According to r2SCAN, Au2Ti in Cmcm has a largest atomic magnetic moment of 0.69 Bohr magnetons, a spontaneous magnetization of 0.00 T, a magnitude of the spin polarisation P at the Fermi energy of 0.0 % and a lowest energy among non-FM spin configurations, referenced to FM of -17 meV per magnetic atom. According to r2SCAN+U, CrCuF6 in P21/c has a largest atomic magnetic moment of 2.27 Bohr magnetons, a spontaneous magnetization of 0.00 T and a lowest energy among non-FM spin configurations, referenced to FM of -104 meV per magnetic atom. According to PBE, HfO3Sr in R-3c has a net magnetic moment μ of 0.00 μB/atom. According to PBE, BLiO3Pb in P3 has a volume per atom of 16.1 Å3/atom. According to r2SCAN, C5GdTa4 in C2/m has a volume per atom of 11.9 Å3/atom. At the r2SCAN level, post-spinel Mn2NaO4 shows a volume per atom of 10.0 Å3/atom. At the r2SCAN level, B2Ba2S6Sn in P-3 shows a volumetric mass density of 3.63 g/cm3, a signed distance to the hull of all other phases (positive above) of 116 meV atom⁻¹ and an E_coh of 4.58 eV/atom. At the r2SCAN level, CsGaO2 in C2/c shows a volumetric mass density of 4.51 g/cm3 and an E_coh of 4.21 eV/atom. At the HSE06 level, Na2H2F3(HF2) in Cm shows a ΔE_f of -2.19 eV/atom. According to PBE, Cr2F6KNa in P21 has a volume per atom of 14.8 Å3/atom. According to PET-OMAD, Reuss's bound at 300 K (on a structure that the potential relaxed and DFT didn't), N2ScZr in P4/mmm has a Reuss-averaged bulk modulus B_R at 300 K (ML potential) of 227 GPa. According to r2SCAN, ScBeGe in P63/mmc has a bulk elastic modulus of 101 GPa. At the r2SCAN level, KNiO4Sn in C2/m shows a calculated VBM–CBM gap of 0.61 eV. Experiment gives Te (amorphous) a formation enthalpy of 2.7 kcal/mol (298 K). At the PBE level, Te in R-3m shows a ΔE_f of 0.04 eV/atom. At the r2SCAN+U level, Ca2MnO5Tl in Ima2 shows a volumetric mass density of 6.10 g/cm3. According to PBE, CeIrAl4Si2 in P4/mmm has a volume per atom of 18.0 Å3/atom.